Simulation summary

r²SCAN+rVV10 run on α-cristobalite SiO2(101) with 4.9 Q3 silanols (single Si-OH) per nm², reaction O-H* + Hf(NEt2)4 → O-Hf(NEt2)3* + HNEt2 (first ligand exchange), surface cell area 1.63 nm² (remark: this method missed its lab check on barriers; no saddle was found; the barrier from the intact adsorbed state is unknown) finished: activation barrier (from the start of the path) = 0.00 eV
HSE06-D3(BJ)//r²SCAN+rVV10 run on otherwise H-covered Ge(001)-(2×1) with an in-plane strain of +1.5%, reaction Cl* + H* → HCl(g) (recombinative desorption; both atoms leave one Ge atom) with both atoms from the first of two neighbouring top atoms that aren't dimerised (GeH-Cl and GeH-H), surface cell area 2.64 nm² (remark: r2SCAN+rVV10 missed its lab check on barriers) finished: activation barrier = 2.02 eV, reverse barrier (from the adsorbed products) = 0.75 eV